Computed values

* the gas-phase ion-pair formation e⁻ + NH2Cl → NH2⁺ + Cl⁻ + e⁻: PBE0-D3(BJ)//ωB97X-D3(BJ) (remark: not checked against measurements) thermochemical threshold energy at 0 K 10.14 eV
* gas-phase dissociative ionization e⁻ + Hf(NEt2) → Hf⁺ + NEt2 + 2 e⁻: PBE0-D3(BJ)//ωB97X-D3(BJ) (remark: not checked against measurements; an atom's spin-orbit lowering may be too small) thermochemical threshold energy at 0 K 10.42 eV
* the gas-phase dissociative ionization e⁻ + SiF2(OiPr) → SiF(OiPr)⁺ + F + 2 e⁻: CCSD(T)//ωB97X-D3(BJ) (remark: not checked against measurements) thermochemical threshold energy at 0 K 13.76 eV
* gas-phase dissociative ionization e⁻ + tmeda → CH2NMe2⁺ + CH2NMe2 + 2 e⁻, parent molecule: tetramethylethylenediamine: ωB97M-V//ωB97X-D3(BJ) thermochemical threshold energy at 0 K 8.48 eV
* gas-phase electron-impact dissociative ionization e + AsClBr₂ → AsClBr⁺ + Br + 2e: B2GP-PLYP-D3(BJ)//ωB97X-D3(BJ) (remark: not checked against measurements) thermochemical threshold energy at 0 K 11.01 eV
* gas-phase dissociative ionization e⁻ + RhCp(C2Me2) → RhCp + MeC≡CMe⁺ + 2 e⁻, C2Me2: 2-butyne: PBE0-D3(BJ)//ωB97X-D3(BJ) (remark: not checked against measurements) thermochemical threshold energy at 0 K 11.70 eV
* gas-phase dissociative electron attachment e⁻ + SiMe(vinyl) → SiMe⁻ + C2H3: r2SCAN-D4//ωB97X-D3(BJ) (remark: not checked against measurements) thermochemical threshold energy at 0 K 2.39 eV
* gas-phase dissociative electron attachment e⁻ + AsMe3 → AsMe2 + CH3⁻: r2SCAN-D4//ωB97X-D3(BJ) (remark: not checked against measurements) thermochemical threshold energy at 0 K 2.64 eV
* the gas-phase dissociative ionization e⁻ + LaBr2(NH2) → LaBr(NH2) + Br⁺ + 2 e⁻: B2GP-PLYP-D3(BJ)//ωB97X-D3(BJ) (remark: not checked against measurements) thermochemical threshold energy at 0 K 16.42 eV
* gas-phase dissociative ionization e⁻ + InCl(OMe) → In(OMe) + Cl⁺ + 2 e⁻: CCSD(T)//ωB97X-D3(BJ) (remark: not checked against measurements) thermochemical threshold energy at 0 K 14.82 eV
* the gas-phase dissociative ionization e⁻ + SiEt(OMe)2 → Si(OMe)2⁺ + C2H5 + 2 e⁻: ωB97M-V//ωB97X-D3(BJ) (remark: not checked against measurements) thermochemical threshold energy at 0 K 9.98 eV
* the gas-phase dissociative electron attachment e⁻ + RuO(OH)2 → RuO(OH) + OH⁻: PBE0-D3(BJ)//ωB97X-D3(BJ) (remark: not checked against measurements; a ground state's spin is unsure) thermochemical threshold energy at 0 K 1.92 eV